Computed values

Q: What does r²SCAN, averaged at 300 K give for NaLiZnO2 (P3m1)?
A: The direction-averaged hole mass is 3.02 m_e.

Q: What does DFT (PBEsol) give for NaAuSi (Imm2)?
A: The logarithmically averaged phonon energy ħω_log is 13.3 meV and the electron–phonon coupling constant times mean square phonon energy is 154 meV².

Task: estimate the r2SCAN meta-GGA result for lutetium pyrogermanate (Lu2Ge2O7) (C2/m).
Answer: density 6.76 g/cm3 and energy of cohesion 6.11 eV per atom

Task: estimate the r2SCAN meta-GGA result for ZnPtF6 (R-3).
Answer: density 6.32 g/cm3, energy relative to competing phases -85 meV/atom and energy of cohesion 3.51 eV per atom
Experiment gives it a density of 6.31 g/cm³ (LiSbF6 type, powder).

Q: What does r2SCAN meta-GGA give for beryllium oxide (BeO) (Pbca)?
A: The density is 2.92 g/cm3, the energy relative to competing phases is 23 meV/atom and the energy of cohesion is 6.27 eV per atom.
In experiments on BeO (P63mc), the density is 3.025 g/cm³ (given as relative density) and the cohesive energy is 6.07 eV per atom.

Task: estimate the r2SCAN meta-GGA result for Nb6SnSb (Pm-3).
Answer: degree of current spin polarization (negative when minority-spin dominated) 0.0 %

Q: What does a learned potential, on a structure that the potential relaxed and DFT didn't give for Hf2MoRu3 (P-3m1)?
A: The V_MLIP (MLIP-relaxed geometry, not DFT-relaxed) is 16.03 Å³ per atom, the formation energy from a machine-learning potential on its own relaxed structure without DFT relaxation is -0.384 eV per atom and the machine-learned force field energy above the hull of competing phases (MLFF-optimised geometry, not optimised by DFT) is 176 meV/atom.

Q: What does r2SCAN meta-GGA give for RbH4Cl5 (I-4)?
A: The calculated VBM–CBM gap is 6.24 eV.

Task: estimate the BEEF-vdW result for La2NiAuSn2 (P3m1) (compare: mixture).
Answer: DFT formation energy E_form (BEEF-vdW) -0.685 eV per atom, Bayesian error estimate for the energy of formation (BEEF-vdW) 0.104 eV per atom, ensemble error estimate for the energy with respect to the mixture of competing phases 15 meV/atom and share of ensemble functionals that energetically favor it over the mixture of competing phases 0.0 %

Task: estimate the r²SCAN+U, harmonic result for CuNiF6 (R-3).
Answer: mean phonon wavenumber at the r²SCAN+U level 307 1/cm, maximum phonon frequency ω_max calculated with r²SCAN+U 615 1/cm and zero-point energy (r2SCAN+U) 57.1 meV/atom

Q: What does HSE06 hybrid DFT give for BiOBr2 (C2/m)?
A: The calculated minimum direct energy gap is 2.49 eV.

Task: estimate the HSE06 hybrid DFT result for dysprosium borate (DyBO3) (P212121) (remark: 4f levels left out).
Answer: calculated VBM–CBM gap 6.97 eV

Q: What does r2SCAN meta-GGA give for Ba2CaBr6 (Immm)?
A: The density is 4.11 g/cm3, the energy relative to competing phases is 48 meV/atom and the energy of cohesion is 3.99 eV per atom.

Task: estimate the r2SCAN meta-GGA result for MgAu2Sn2 (P-4m2).
Answer: ΔE_f -0.18 eV per atom

Task: estimate the r²SCAN, static, by perturbation theory result for SrLuOsH7 (P3m1).
Answer: powder average of the second-order non-linear coefficient d at zero frequency 10.98 pm/V and maximum static SHG coefficient for parallel polarizations 14.67 pm/V

Q: What does r²SCAN+rVV10 give for BaCu (P63/mmc)?
A: The net magnetization is 0.00 μ_B/atom.